Calculated properties

Within DFT (PBEsol), cubic SrTiO3 (space group Pm-3m) (+2% biaxial strain in the (001) plane) is found to have an energy relative to the unstrained cell of 10.66 meV/atom and a mean in-plane stress, positive in tension of 7.101 GPa.